Computed values

compound & space group & system & theory & remark & result \\
\hline
WTi3Si2Ge2 & Pm & -3.6% biaxial strain in the (001) plane & DFT-PBEsol & - & energy relative to the unstrained cell 34.17 meV/atom; mean in-plane stress, positive in tension -10.48 GPa \\
NiSi₃P₄ & No. 121 & +1.5% (110) biaxial strain & SevenNet-l3i5+D3(BJ) (machine-learned potential) & - & energy relative to the unstrained cell 2.981 meV/atom; mean in-plane stress, positive in tension 1.912 GPa \\
rutile hafnia & - & ε_biax = +2% in the (001) plane, all other strains zero & DFT-PBE & - & energy relative to the unstrained cell 12.93 meV/atom; mean in-plane stress, positive in tension 8.125 GPa \\
ordered Ge₀.₂₅Si₀.₇₅O₂ & No. 65 & -1.5% (010) biaxial strain & PET-MAD-S 1.6 (machine-learned potential) & - & energy relative to the unstrained cell 9.832 meV/atom; mean in-plane stress, positive in tension -13.27 GPa \\
tetragonal germania & - & +1% (001) biaxial strain & revTPSS & - & energy relative to the unstrained cell -0.959 meV/atom; mean in-plane stress, positive in tension 3.681 GPa \\
SnVO₄ & No. 65 & +3.6% [100]/[001] shear strain & PET-OMat-S (machine-learned potential) & - & energy relative to the unstrained cell 5.472 meV/atom; shear stress 4.303 GPa \\
ordered Zr₀.₅Ti₀.₅I₄ & No. 5 & -1.5% (100) biaxial strain & r²SCAN+D3(BJ) & - & energy relative to the unstrained cell 2.247 meV/atom; mean in-plane stress, positive in tension -0.590 GPa \\
GeSi₂ & No. 8 & +0.75% (001) biaxial strain & Tersoff (force field) & - & energy relative to the unstrained cell 1.132 meV/atom; mean in-plane stress, positive in tension 1.153 GPa \\
Ni₃CoSi₂ & No. 11 & +2.4% (001) biaxial strain & PET-OMat-S (machine-learned potential) & - & energy relative to the unstrained cell 11.46 meV/atom; mean in-plane stress, positive in tension 6.790 GPa \\
zinc-blende InP & F-43m & +2% uniaxial strain along [111] & GFN1-xTB (tight binding) & - & energy relative to the unstrained cell 2.872 meV/atom; uniaxial stress, positive in tension 1.755 GPa \\
W₃Ta₂CN₄ & No. 187 & -2% (11-20) biaxial strain & PET-OMat-S (machine-learned potential) & - & energy relative to the unstrained cell 18.16 meV/atom; mean in-plane stress, positive in tension -13.53 GPa \\
lithium metatitanate & No. 15 & -0.8% (001) biaxial strain & CHGNet 0.3.0 (machine-learned potential) & - & energy relative to the unstrained cell 0.657 meV/atom; mean in-plane stress, positive in tension -1.491 GPa \\
ordered WSe₁.₅Te₀.₅ & No. 156 & -3% strain applied along the [11-20] axis & rev-vdW-DF2 & - & energy relative to the unstrained cell 11.43 meV/atom; uniaxial stress, positive in tension -5.769 GPa \\
Cu2ZnSnSe4 & I-42m & -2.4% biaxial strain in the (110) plane & DFT-PBE & - & energy relative to the unstrained cell 8.808 meV/atom; mean in-plane stress, positive in tension -2.494 GPa \\
ordered Ge₀.₇₅Si₀.₂₅ & No. 160 & -0.75% (0001) biaxial strain & GFN1-xTB (tight binding) & - & energy relative to the unstrained cell 1.266 meV/atom; mean in-plane stress, positive in tension -1.145 GPa \\
WMoTe4 & - & sheet, -1% uniaxial strain along a shortest lattice vector & MACE-MPA-0 (machine-learned potential) & - & energy relative to the unstrained cell 0.663 meV/atom; uniaxial stress, positive in tension -0.579 N/m \\
Ga2AsSb & Pmc21 & +1% uniaxial strain along [100] & DFT-PBE & - & energy relative to the unstrained cell 0.625 meV/atom; uniaxial stress, positive in tension 0.809 GPa \\
Li₄TeSeO₈ & No. 38 & -3% (001) biaxial strain & DFT-PBEsol & - & energy relative to the unstrained cell 6.053 meV/atom; mean in-plane stress, positive in tension -2.660 GPa \\
rutile tin dioxide & No. 136 & -1.2% (110) biaxial strain & DFT-PBE & doubtful: it includes the strain energy of another functional's geometry & energy relative to the unstrained cell 15.16 meV/atom \\
ordered Hg₀.₂₅Zn₀.₇₅S₀.₈₇₅Se₀.₁₂₅ & No. 156 & +1% (11-20) biaxial strain & Stillinger-Weber (force field) & - & energy relative to the unstrained cell 1.573 meV/atom; mean in-plane stress, positive in tension 1.139 GPa \\
Ru3Co5 & Pmm2 & +3% biaxial strain in the (010) plane, other dimensions held & MACE-MPA-0 (machine-learned potential) & - & energy relative to the unstrained cell 32.69 meV/atom; mean in-plane stress, positive in tension 13.09 GPa \\
ordered Mg₀.₅Zn₀.₅O & No. 166 & +3.6% [11-20]/[1-100] shear strain & rigid-ion Morse (force field) & - & energy relative to the unstrained cell 4.049 meV/atom; shear stress 3.881 GPa \\
CdBrI & - & two-dimensional structure, in-plane εxx = εyy = +1.6% & DFT-PBE & - & energy relative to the unstrained cell 2.619 meV/atom; mean in-plane stress, positive in tension 0.507 N/m \\
MoW₂O₉ & No. 65 & +0.75% strain applied along the [001] axis & MACE-MPA-0 (machine-learned potential) & - & energy relative to the unstrained cell 1.343 meV/atom; uniaxial stress, positive in tension 3.628 GPa \\